First-principles data

## low quartz (SiO₂), V_O-P_Si pair, defect charge of -1
r2SCAN results
remark: such values missed their lab check
initial-state O 1s binding-energy shift from the perfect crystal (one atom 1.6 Å from the defect's centre): -0.66 eV
initial-state O 1s binding-energy shift from the perfect crystal (one atom 1.7 Å from the defect's centre): -0.54 eV
initial-state O 1s binding-energy shift from the perfect crystal (one atom 2.2 Å from the defect's centre): -2.22 eV
initial-state O 1s binding-energy shift from the perfect crystal (one atom 2.9 Å from the defect's centre): -2.13 eV
initial-state O 1s binding-energy shift from the perfect crystal (one atom 3.0 Å from the defect's centre): -1.34 eV
initial-state O 1s binding-energy shift from the perfect crystal (one atom 3.1 Å from the defect's centre): -1.39 eV

## bcc Mo(110) / Nb-terminated A15 Nb3Al(001) junction, ordered bottom → top, 12:3 lateral supercell, strained ≤2.6%, close-packed directions in parallel
r²SCAN + Landauer transport results
remark: this method missed its lab check on sharp joins of pure metals; an idealized interface
specific resistance: 1.69 fΩ m²
mean electron reflection probability (incident from the lower Mo): 69.4 %
mean electron reflection probability (incident from the upper Nb3Al): 54.4 %
Landauer conductance per area: 0.3653 ×10¹⁵ S/m²

## stepped Si(001)-(2×1) with rebonded SB steps, H-terminated except at the reaction site, reaction Si2H5* + H* → SiH2* + SiH4(g) (elimination from an adsorbed fragment; the group's SiH3 leaves with the other site's H) at two neighbouring rebonded atoms at a step's foot (Si-Si2H5 and Si-H), cell cross-section 4.73 nm² parallel to the surface
RPBE//r²SCAN+rVV10 results
remark: not checked against measurements
activation barrier: 2.61 eV
reverse barrier (from the adsorbed products): 1.64 eV

## bare Si0.5Ge0.5(100), with buckled dimers (p(2×2)), recoil ejection of Si from the surface, kick along the outward normal to the Si atom, which has 3 Si-Ge bonds to the surface and lies 0.88 Å below the highest atom, 1.22 nm² cell at 0 K
r²SCAN molecular dynamics results
remark: not checked against measurements
threshold recoil energy: 6.22 eV
ratio of the threshold recoil energy to the frozen-atom removal energy: 1.05

## Co adatom on free-standing O-doped 1H-WSe₂ monolayer (one upper-face Se replaced by O), at the saddle point for penetration through the sheet
r²SCAN+rVV10 results
height above the sheet's mid-plane: 0.04 Å
Bader charge of Co: 0.17 e
Hirshfeld moment of Co: 0.90 μB
net spin moment: 1 μB
shortest Co-W distance: 2.21 Å
shortest Co-Se distance: 2.42 Å

## the aqueous cleavage of the Si-F bond of Si(SiH3)3-F (a cluster model of silicon after a halogen's etch) by water (helped by HF), 3 further explicit waters, etchant at 1 mol/L, associative path
r²SCAN-D4/SMD//B3LYP-D4 results
remark: this method missed its lab check; no saddle was found, so a constrained structure stands in for it
Gibbs energy of the first transition state relative to the separated reactants (Si-O forms, 25 °C): 68.5 kJ/mol

## the reaction BBB* → B2* + B* on Al/Co-terminated CoAl(110)
r²SCAN+rVV10//rev-vdW-DF2 results
remark: not checked against measurements; the surface itself rearranges; the slab's lower magnetic state isn't used
reaction energy (each species adsorbed separately): 0.73 eV

## Si–O bond cleavage in SiF₃-OH by H2O in the aqueous phase, 3 additional explicit water molecules, pure water, associative mechanism
PBE0-D3(BJ)/SMD//B3LYP-D4 results
remark: this method missed its lab check; in ωB97M-V/SMD it lies below a neighboring minimum, so is no barrier from that side
Gibbs energy of the second transition state relative to the separated reactants (H transfer, 25 °C): 1.6 kJ/mol

## monoclinic Ta₂Te₃ (C2/m, no. 12), r2SCAN-optimized geometry with lattice parameters b < c < a
r²SCAN + Boltzmann transport with a constant mean free path results
remark: this method missed its lab check; without dispersion, so weakly bound layers or chains may lie too far apart; so anisotropic that a polycrystal's value can lie far from the mean
ordinary weak-field Hall coefficient at 295 K (negative if electron-like) (averaged over directions): -12.0 ×10⁻¹⁰ m³/C

## a free-standing (111) film of 5 cation layers cut from polar orthorhombic (Pca21) HfO2, polar axis c, in-plane lattice relaxed, with areas as cut, with 1 × (OH⁻ added on the positive face and H⁺ added on the negative face) per 45 Å² cell
PBEsol on r²SCAN+rVV10 geometries results
remark: not checked against measurements; sensitive to the arrangement of H
vacuum level at the polarization's positive face minus that at its negative face: 0.05 eV

## bixbyite In2O3 (Ia-3), Al on In's site, charge +1, spin 1/2, on the In site with 6 O at a mean 2.19 Å, about C2 symmetry, nucleus: In with 6 O at 2.17 to 2.25 Å, 4.84 Å from the atom with the most spin, mean of 2 alike
r²SCAN on HSE06 geometries results
quadrupole coupling eQVzz/h of ¹¹⁵In: 151 MHz
net spin on the atom (in its Voronoi cell): 0.000 electrons

## aqueous cleavage of the Hf-O bond of Hf(OH)3-OTi(OH)3 (a cluster model of doped or mixed HfO2) by H3PO4, alternative path (not the lowest found) with the incoming ligand adding to the metal first, 3 extra explicit waters, 1 M etchant
ωB97M-V/SMD//B3LYP-D4 results
remark: this method missed its lab check; rough, as a constrained structure stands in for a saddle; the metal has fewer neighbors than in many solids, so may react far more easily than its film; the metal may hold too few waters; ωB97M-V's barriers on metals are below measured ones; forms with a further bridge, which can be much lower, were left out
Gibbs energy barrier at 25 °C (largest rise from the reactants or any minimum reached first): 91.3 kJ/mol

## interstitial H near the interface of amorphous HfO2 on amorphous InGa3Zn2O8, 3.3 Å into the amorphous InGa3Zn2O8 from interface 2, bonded to 1 O at charge +1, bonded to 1 O at charge -1
HISS results
remark: one site in one model; shallow levels aren't counted; includes a wider rearrangement of the stack; its depth differs with its charge
stable charge across the gap of amorphous InGa3Zn2O8: 1 e

## gaseous Si(NMe2)(OMe)3⁺, doublet, cation of: (dimethylamino)trimethoxysilane
ωB97X-D3(BJ) results
Si-N distance: 1.838 Å
Si-O distance (center to ligand): 1.596 Å
smallest N-Si-O angle: 100 degrees
largest N-Si-O angle: 105 degrees
smallest O-Si-O angle: 112 degrees
largest O-Si-O angle: 118 degrees

## Ru cluster with 5 atoms on θ-TaN(0001), the next N sites being fully occupied by NH, not reacted with the substrate
PBEsol results
remark: the same calculation in r2SCAN+rVV10 missed its lab check; an idealized termination
energy of the heaped or upright form less the flat-lying form: -5.25 eV

## tetragonal AuPb₃ (I4̄2m, no. 121), r2SCAN-relaxed structure
LAK results
ballistic conductance per area (across the (001) plane): 0.432 ×10¹⁵ S/m²
ballistic conductance per area (across the (100) plane): 0.311 ×10¹⁵ S/m²
ballistic conductance per area (across the (110) plane): 0.308 ×10¹⁵ S/m²
ballistic conductance per area (across the (101) plane): 0.417 ×10¹⁵ S/m²
ballistic conductance per area (across the (111) plane): 0.404 ×10¹⁵ S/m²

## gaseous PtBr2(CO)2, name: dibromodicarbonylplatinum
ωB97M-V//ωB97X-D3(BJ) results
Br 4p share of the extra electron's orbital in the relaxed anion: 33 %
Pt 5d share of the extra electron's orbital in the relaxed anion: 30 %
C 2p share of the extra electron's orbital in the relaxed anion: 15 %
O 2p share of the extra electron's orbital in the relaxed anion: 7 %
C 2s share of the extra electron's orbital in the relaxed anion: 7 %
share of the extra electron's orbital in the relaxed anion that lies outside the free atoms' occupied shells: 5 %

## heavily doped SiGe (F-43m) with 0.926% substitution of Ge by P ([P] = 2.2×10²⁰ cm⁻³), ordered alloy supercell, periodic charge-neutral doping, pristine r2SCAN lattice constants, SOC not included
LAK on r²SCAN geometries results
remark: the same calculation in HSE06 missed its lab check
Fermi level above the valence band edge: 1.197 eV
optical effective mass of the electrons: 0.334 m_e
unscreened plasma energy: 0.947 eV

## surface reaction RuOF₄(ads) + Si(ads) → RuOF₃(ads) + SiF(ads) on Ru(0001)
harmonic transition-state theory on optB88-vdW//rev-vdW-DF2 results
remark: the same calculation in rev-vdW-DF2 missed its lab check on barriers
log10 of the forward rate constant in s⁻¹ (200 °C, per site at unit coverages): 9.1
log10 of the forward rate constant in s⁻¹ (300 °C, per site at unit coverages): 9.8
log10 of the forward rate constant in s⁻¹ (400 °C, per site at unit coverages): 10.4
log10 of the backward rate constant in s⁻¹ (300 °C, per site at unit coverages): -5.6

## F-terminated β-Ga₂O₃(010) (11.6 F/nm²), ligand transfer F* + HCl → Cl* + HF, which hands Cl to a top Ga atom (originally bonded to 3 F and 2 O), simulation cell with a 1.37 nm² cross-section parallel to the surface
HSE06-D3(BJ)//r²SCAN+rVV10 results
remark: r2SCAN+rVV10 missed its lab check on barriers; a higher saddle may lie on the way; the saddle covers only a later part of the step; the saddle covers only part of the step; the saddle may be that of another motion; the surface is metastable, as it has a lower form
reverse barrier (from the adsorbed products): 0.77 eV

## gaseous CHFBr⁻, anion of: bromofluoromethyl radical
ωB97M-V//ωB97X-D3(BJ) results
ground-state spin multiplicity: 1

## beta-Si₃N₄, Hᵢ-C_Si pair, charge -3, atom: C with 1 H at 1.07 Å, 2 N at 1.51 to 1.53 Å and 1 Si at 2.00 Å, part of the defect
r2SCAN results
Bader charge of C (ground state): -0.04 e

## the product complex of the gas-phase ligand exchange Ni(CH2CHCH2)2 + AlH3 → NiH(CH2CHCH2) + AlH2(CH2CHCH2), singlet
ωB97X-D3(BJ) results
entropy at 298 K and 1 bar relative to the separated reactants: -129.9 J/(mol K)
Ni-Al distance (additional bond between the two reactants): 2.33 Å
Ni-Al Mayer bond order (additional bond between the two reactants): 0.47
Ni-H distance (additional bond between the two reactants): 1.57 Å
Ni-H Mayer bond order (additional bond between the two reactants): 0.43
total Hirshfeld charge on the first reactant's atoms: -0.06 e

## 4H-SiC (P6₃mc, no. 186), point defect Al_Si, 4H structure at 300 K, h site of the Si sublattice, defect charge -1, 1 × 10^20 defects per cm³, scattering by free carriers omitted, single-mode RTA
r²SCAN + T-matrix and Boltzmann transport results
remark: this method missed its lab check on dopants that give free carriers; the defect's scattering is probably a little low
phonon frequency (below which 50% of the heat is carried): 4.5 THz
phonon mean free path (below which 50% of the heat is carried): 930 nm